r2SCAN meta-GGA gives Co1 Mn1 Rh1 Si1 [F-43m] (remark: without LO-TO splitting) a highest Γ-point phonon frequency of 286 cm-1.